According to PBEsol+D3(BJ), Sn2ZnMgAs4 in I-4, no. 82 has a formation enthalpy of -0.14 eV/atom.
According to r²SCAN+rVV10, Hg6S2TeSe3 in P1 has a formation enthalpy of -0.21 eV/atom.
According to r²SCAN+D3(BJ), NaLiGeF6 in P312 has a formation enthalpy of -2.96 eV/atom.
In the lab, KN3 (I4/mcm) shows a formation enthalpy of -0.33 kcal/mol. According to PET-OMat-S (machine-learned potential), potassium azide in P4/mmm, no. 123 has a formation enthalpy of -0.23 eV/atom.
At the PBEsol level, Ti3C in R-3c, no. 167 shows a formation enthalpy of -0.47 eV/atom.
At the MS-B86bl level, MoSeTe in P6_3mc, no. 186 (remark: doubtful: it includes the strain energy of another functional's geometry) shows a formation enthalpy of -0.24 eV/atom.
According to PBEsol, ordered Mo0.5W1.5Ta in P-3m1, no. 164 has a formation enthalpy of -0.12 eV/atom.
According to r²SCAN, Al3B2N5 in R3m, no. 160 has a formation enthalpy of -1.15 eV/atom.
At the PET-OMAD-S (machine-learned potential) level, In3Cu4Au in Pmm2, no. 25 shows a formation enthalpy of 0.09 eV/atom.
At the HSE06 level, Cu4KRb3O4 in Imm2, no. 44 shows a formation enthalpy of -0.98 eV/atom.
At the vdW-DF level, SnGe3O8 in Cmmm (remark: doubtful: it includes the strain energy of another functional's geometry) shows a formation enthalpy of -1.42 eV/atom.
According to RPA@r²SCAN, CsSrH2F in P4/mmm has a formation enthalpy of -1.54 eV/atom.
At the MACE-MPA-0 (machine-learned potential) level, Ca2HfTiSb4 in P2/m shows a formation enthalpy of -0.68 eV/atom.
According to PET-MAD-S 1.6 (machine-learned potential), CaSrGaSi in Amm2 has a formation enthalpy of -0.56 eV/atom.
According to r²SCAN+D3(BJ), TiSe2Cl2 in P-1, no. 2 has a formation enthalpy of -1.29 eV/atom.
At the SevenNet-l3i5 (machine-learned potential) level, CdPbSrO2Cl2 in Cm, no. 8 shows a formation enthalpy of -1.71 eV/atom.